Simulation summary

crystal	symmetry	method	result
Fe-Co compound Fe5Co3	Pmmm, no. 47	r²SCAN	C11 320 GPa; C12 147 GPa; C13 150 GPa; C22 376 GPa; C23 81.8 GPa; C33 351 GPa
Cu2SeS3	Pm, no. 6	r²SCAN	C11 150 GPa; C12 51.3 GPa; C13 75.5 GPa; C22 113 GPa; C23 62.2 GPa; C33 104 GPa
monoclinic Cr3Te4	-	r2SCAN+rVV10	C44 35.3 GPa; C55 31.6 GPa; C66 27.5 GPa; C15 -9.6 GPa; C25 5.8 GPa; C35 4.3 GPa
Y4Pd3Zn	Pmm2	r²SCAN	C44 35.3 GPa; C55 18.7 GPa; C66 36.7 GPa